Crystal & Case & Functional & Remark & Tensile (+) or compressive (−) surface stress along the cell's 5.09 Å axis [N/m] & τ⊥ (surface stress normal to the 5.09 Å cell edge, tension positive) [N/m] & Unsigned shear surface stress along the cell's 5.09 Å side [N/m] \\
\hline
isolated slab with 6 metal-atom layers built from bulk P21/c HfO₂ in the (001) orientation & substitutional NH on O sites, 2 per side per 26 Å² cell & r²SCAN+rVV10 & not checked against measurements & -1.44 & 1.61 & 3.95 \\